We ran harmonic transition-state theory on optB88-vdW//rev-vdW-DF2 on the bond scission of adsorbed SiN(CH₃)₂ that gives N(CH₃)₂* and Si* on molybdenum (321) (remark: the same calculation in rev-vdW-DF2 missed its lab check on barriers) and found that its log10 kf(200 °C) in s⁻¹ is 9.1, its log10 kf(300 °C) in s⁻¹ is 9.9, its log10 kf(400 °C) in s⁻¹ is 10.4 and its log10 kb (s⁻¹ per site, unit coverages) at 300 °C is 1.9.
When the bond scission of adsorbed CH₃CH₂C(O)CHCCHCHCH that gives CH₃CHC(O)CHCCHCHCH* and H* on ruthenium (0001) is calculated with harmonic transition-state theory on rev-vdW-DF2 (remark: this method missed its lab check on barriers), the log10 kf(200 °C) in s⁻¹ is 11.8, the log10 kf(300 °C) in s⁻¹ is 11.9, the log10 kf(400 °C) in s⁻¹ is 12.0 and the log10 kb (s⁻¹ per site, unit coverages) at 300 °C is 6.5.